First-principles data

crystal  space group  system  functional  QTAIM atomic charge of Sb in the ground state [e]
diamond-cubic Ge  Fd-3m  Sb on Ge's site next to interstitial F, at the measured lattice, charge 0, atom: Sb with 1 F at 2.31 Å and 4 Ge at 2.62 to 2.63 Å, part of the defect  r²SCAN  0.30